Calculated properties

We ran PET-MAD-S 1.6 (machine-learned potential) on Pb2Hf7O16 [R-3] and found that its cell volume per atom is 13 Å3/atom.
When Y$_{3}$SbO$_{6}$ [No. 148] is calculated with r²SCAN+rVV10, the effective mass of electrons is 2.67 m_e.
When 3R-MoS$_{2}$ [No. 160] (under +4.5% shear between [11$\bar{2}$0] and [0001]) is calculated with LDA, the theoretical minimum vertical band gap is 1.811 eV.
When Co$_{3}$Ga [No. 225] is calculated with OFR2, the theoretical electronic band gap is 0.0 eV.
When C$_{4}$H$_{10}$N$_{4}$O$_{2}$ [No. 14] (under +1.8% shear between [010] and [001]) is calculated with rVV10 (remark: doubtful), the directional harmonic mean hole mass ⟨1/m$_{h}$*⟩⁻¹ is 4.680 m_e.
We ran rev-vdW-DF2+SOC on 1T-VTe2 [P-3m1] (+1% uniaxial strain along [0001], other dimensions held) and found that its N(E) within ~0.2 eV of E$_{F}$ is 0.741 states/eV per atom, its highest spin magnetic moment among all atomic sites is 0.826 μ_B and its highest atom-resolved orbital moment m$_{L}$ in absolute value is 0.012 μ_B.
We ran SevenNet-l3i5 (machine-learned potential) on Ir$_{3}$Ag$_{2}$Cu$_{2}$ [No. 107] and found that its lowest ω$_{opt}$(Γ) (< 0 if imaginary) is 38.09 cm-1.
We ran r2SCAN on SrCuSn [No. 194] and found that its cell volume per atom is 27 Å3/atom.
We ran r2SCAN on anti-Ruddlesden–Popper Ca$_{4}$Bi$_{2}$O (+3% isotropic strain within the (100) plane) and found that its cell volume per atom is 28 Å3/atom.
We ran r2SCAN on InSc$_{4}$N$_{5}$ [No. 87] (-0.75% isotropic strain within the (001) plane) and found that its effective mass of electrons is 0.51 m_e.
We ran PET-OMAD-S (machine-learned potential) on Nb$_{4}$GeC$_{3}$ [No. 194] and found that its B$_{0}$ is 209 GPa.
When inverse Heusler Fe$_{2}$CoSi [No. 216] (+1% isotropic strain within the (001) plane) is calculated with PET-OMat-S (machine-learned potential), the strain energy per atom is 1.908 meV/atom and the mean in-plane normal stress in the tension-positive convention is 2.749 GPa.
When Sc$_{5}$Ge$_{3}$ [No. 193] is calculated with PET-OMAD-S (machine-learned potential), the cell volume per atom is 20 Å3/atom.
We ran DD-RSH-CAM on Bi1 Br6 Cs2 Na1 [Fm-3m, No. 225] and found that its theoretical minimum vertical band gap is 5.189 eV.
When Mg$_{4}$Te$_{2}$I$_{3}$Br [No. 8] is calculated with optB86b-vdW, the directional harmonic mean hole mass ⟨1/m$_{h}$*⟩⁻¹ is 0.486 m_e.
When AgGaP$_{2}$SeS$_{5}$ [No. 1] is calculated with HSE06+D3, the cell volume per atom is 21 Å3/atom.
We ran r²SCAN+rVV10 on HfFe$_{4}$Zr [No. 216] and found that its net magnetic moment μ is 1.2 μB per atom.
When Cd$_{3}$Zn$_{2}$Te$_{5}$ [No. 119] is calculated with r2SCAN, the effective mass of electrons is 0.10 m_e.
We ran r2SCAN on MgGa$_{2}$Te$_{4}$ [No. 97] (P = 4 GPa) and found that its cell volume per atom is 27 Å3/atom.
When SrMgPd$_{2}$Zn [No. 119] is calculated with PBEsol, the enthalpy of formation is -0.5 eV/atom.
We ran PET-MAD-S 1.6+D3(BJ) (machine-learned potential) on Ga$_{2}$IBr [No. 12] and found that its cell volume per atom is 34 Å3/atom.
We ran PBEsol on TiNb$_{3}$Co$_{7}$Pt [No. 160] and found that its enthalpy of formation is -0.3 eV/atom.
When tetragonal CsO$_{2}$ is calculated with PBEsol, the lowest ω$_{opt}$(Γ) (< 0 if imaginary) is 129.9 cm-1.
We ran HSE06 on Ge$_{3}$P$_{4}$ [No. 215] and found that its cell volume per atom is 20 Å3/atom.
When Sc4Co2PdZn [R-3m] (spins ferromagnetic) is calculated with vdW-DF2 (remark: doubtful: it includes the strain energy of another functional's geometry), the enthalpy of formation is -0.5 eV/atom.
We ran LDA on dhcp Co [No. 194] (non-spin-polarized) and found that its N(E) within ~0.4 eV of E$_{F}$ is 2.275 states/eV per atom.
When NaHg$_{2}$GaS$_{4}$ [No. 5] is calculated with PBEsol, the cell volume per atom is 24 Å3/atom.
We ran r2SCAN on MoRh$_{8}$ [No. 139] and found that its N(E) within ~0.2 eV of E$_{F}$ is 0.942 states/eV per atom.
When GaAl2Sb3 [P63mc] is calculated with PBEsol, the cell volume per atom is 29 Å3/atom.
When AlW$_{8}$ [No. 139] is calculated with PBEsol, the cell volume per atom is 16 Å3/atom.
We ran LDA on MoRu4Al3 [Fmmm] and found that its N(E) within ~0.4 eV of E$_{F}$ is 0.468 states/eV per atom.
When WFe$_{3}$Si$_{2}$ [No. 123] is calculated with PBEsol, the theoretical electronic band gap is 0.0 eV.